Simulation summary

orthorhombic Ti₂SiGe (space group No. 47), neutral titanium-on-silicon antisite, -1.2% biaxial strain in the (100) plane of the ordered structure, 32-atom supercell, referenced to the pure elements / DFT (PBE) / formation energy E_f: 0.6 eV
orthorhombic TiO₂ (0 1 0) (space group No. 62), film 9.2 angstroms in thickness / PET-MAD-S 1.6 (machine-learned potential) / surface energy σ: 0.7 J/m^2 [experiment: TiO2 (rutile, P42/mnm): mean surface energy 2.2 J/m² (surface enthalpy)]
orthorhombic SnSiO₄ (space group No. 65), neutral oxygen vacancy (4-fold site), 24-atom cell, chemical potentials of the pure elements / SevenNet-l3i5 (machine-learned potential) / formation energy E_f: 3.2 eV
orthorhombic HgZn₂S₂Se (1 0 0) (space group No. 44), film 5.9 angstroms in thickness / DFT (PBEsol) / average nearest-neighbour interatomic distance: 2.334 angstrom / distance between the top and bottom atomic planes of the slab: 4.622 angstrom / closest atom–atom distance: 2.253 angstrom
HfTiSi4 (space group F222), neutral O interstitial, 36-atom cell / DFT (PBE) / DOS within ~0.4 eV of EF: 0.320 states/eV per atom
fcc Pa, substitutional hafnium, sublattice concentration 1/27 / DFT (PBEsol) / DOS within ~0.4 eV of EF: 1.893 states/eV per atom
rhombohedral ZrTiCSe (space group No. 160), neutral interstitial zirconium, 28-atom cell, chemical potentials of the pure elements / PBE+D2 (remark: doubtful: it includes the strain energy of another functional's geometry) / formation energy E_f: 6.7 eV
cerussite (PbCO3) (space group Pnma), (010) surface, 10.5 Å film / SCAN / E_vac − E_CBM: 3.3 eV
monoclinic Ge₇Si₅ (space group No. 8), neutral silicon vacancy (site 4 of 5), 36-atom host supercell / DFT (PBEsol) / mean radial displacement of the defect's first coordination shell (positive outward): -0.547 angstrom / maximum change in position of a host atom: 2.036 angstrom
trigonal MgZnO₂ (space group No. 156), neutral zinc vacancy (site 1 of 2), 32-atom host supercell / DFT (PBEsol) (remark: doubtful: the moment doesn't fit the electron count, so bands are partly filled on this k-mesh) / total magnetic moment per cell: 1.852 μB / largest local spin magnetic moment μ_spin: 0.324 μB
TaZrCu (space group I4mm), neutral Zr vacancy, 27-atom cell, from the pure elements / PET-OMat-S (machine-learned potential) / formation energy E_f: 1.9 eV
monoclinic Sn₃Ge₅S₃Se₅ (space group No. 6), two-dimensional crystal, 1 ML / DFT-LDA (remark: doubtful) / VBM depth below vacuum: 4.9 eV
orthorhombic TiNbSi₄ (space group No. 38) / DFT (r2SCAN) / formation enthalpy: -0.5 eV/atom
tetragonal Bi₂O₂Se (1 0 1) (space group No. 139), film 7.4 angstroms in thickness / r2SCAN+D4 / E_vac − E_CBM: 2.8 eV
monoclinic Zr₂Ti₃N₅ (space group No. 12) / DFT (PBE) (remark: doubtful: it includes the strain energy of another functional's geometry) / formation enthalpy: -1.7 eV/atom
monoclinic InGa₃Al₂N₆ (space group No. 6), neutral gallium vacancy (site 1 of 3), 24-atom host supercell / AM05 / theoretical highest occupied to lowest unoccupied eigenvalue gap: 0.000 eV